Si(110):F (1 F per top Si), etch step (*Si)(*SiF)2SiF + H2O(g) + H2O(g) → (*Si)(*SiF)2Si(OH) + HF(g) + H2O(g) (H2O replacing F, with a second H2O as the proton's relay), 1.25 nm² surface cell by HSE06-D3(BJ)//r2SCAN+rVV10 with a ωB97M-V cluster correction (remark: r2SCAN+rVV10 missed its lab check on barriers; a higher saddle may lie on the way) -> ΔE‡ relative to the adsorbed reactants 0.94 eV, TS energy relative to isolated reactants -0.04 eV, Ea,rev (from adsorbed products) 0.12 eV, overall activation barrier including desorption (largest uphill energy difference from any state to a later one) 1.18 eV
α-cristobalite SiO2(101) with 4.9 F per nm², ligand transfer F* + Ga(CH3)3 → CH3* + GaF(CH3)2, which hands CH3 to a top Si atom (originally bonded to 3 O and 1 F), 1.63 nm² cell by r2SCAN+rVV10 (remark: this method missed its lab check on barriers) -> intrinsic barrier from the adsorbed state 1.01 eV, transition state energy with respect to the separated reactants 0.58 eV, reverse activation barrier relative to the adsorbed products 0.97 eV, maximum energy climb along the path through desorption, from any state to a later one 1.01 eV